With PBEsol ΔSCF on r2SCAN+rVV10 geometries, we obtain for a surface W atom (bonded to 10 W, and to O, C and W of the adsorbate; 0.2 Å above the adsorbate-free surface's top heavy atom) beside the adsorbed product of the step W(CO)6 → W(CO)5* + CO* on pristine W(110) (adsorbed at an areal density of 0.88/nm²) (remark: its lab check passed, but had no case like this; the product may have lower forms) a W 4f7/2 binding energy (referenced to the Fermi level, calibrated to one measured line) of 31.43 eV and a ΔBE(W 4f7/2) vs. the substrate peak of 0.04 eV.